| Formula | Space group | Theory | Absorption of a small sphere in water (400 to 700 nm) [μm²/μm³] | Absorption of a small sphere in water (700 to 1350 nm) [μm²/μm³] |
|---|---|---|---|---|
| Hf$_{3}$CuZn$_{2}$ | P4/mmm, no. 123 | DFT-r2SCAN | 15 | 4.8 |
| SrCrC | P4/nmm, no. 129 | r2SCAN+rVV10 | 23 | 10 |
| Au$_{9}$In$_{4}$ | P$\bar{4}$3m, no. 215 | DFT-r2SCAN | 14 | 2.2 |
| Ag$_{4}$SF$_{2}$ | P2$_{1}$/m, no. 11 | DFT-r2SCAN | 8.0 | 2.6 |